| Crystal | Space group | System | Theory | Result |
|---|---|---|---|---|
| ordered GaTe0.25S0.75 | P3m1, No. 156 | -0.75% (0001) biaxial strain | r2SCAN+D3(BJ) | strain-induced change in total energy 1.101 meV atom⁻¹; average in-plane stress (tensile positive) -1.010 GPa |
| Y3GaN | Pm-3m, No. 221 | ε_[001] = +1.6%, uniaxial | MACE-MPA-0 (machine-learned potential) | strain-induced change in total energy 2.425 meV atom⁻¹; uniaxial stress (tension positive) 2.225 GPa |
| MgCdSTe | P3m1, No. 156 | under uniaxial strain of +1% in the [0001] direction, other dimensions fixed | PBEsol+D3(BJ) | strain-induced change in total energy 0.667 meV atom⁻¹; uniaxial stress (tension positive) 0.760 GPa |
| CaN2Cl2 | C2/m | +1.6% biaxial strain in the (001) plane | vdW-DF-cx | strain-induced change in total energy 1.389 meV atom⁻¹; average in-plane stress (tensile positive) 0.558 GPa |
| RbNa2SbO4 | I-42m, No. 121 | +2% (001) biaxial strain | GGA-PBEsol | strain-induced change in total energy 3.224 meV atom⁻¹; average in-plane stress (tensile positive) 1.604 GPa |
| CuAu-ordered CuInS2 | P-4m2, No. 115 | -1.5% (110) biaxial strain | GGA-PBEsol | strain-induced change in total energy 2.130 meV atom⁻¹; average in-plane stress (tensile positive) -1.113 GPa |
| BaPbI | R-3m, No. 166 | under uniaxial strain of +3% in the [11-20] direction, other dimensions fixed | rVV10 | strain-induced change in total energy 4.140 meV atom⁻¹; uniaxial stress (tension positive) 0.974 GPa |
| ordered Mg0.75Zn0.25O | Pm-3m, No. 221 | -1% (001) biaxial strain | PET-MAD-S 1.6 (machine-learned potential) | strain-induced change in total energy 1.915 meV atom⁻¹; average in-plane stress (tensile positive) -3.368 GPa |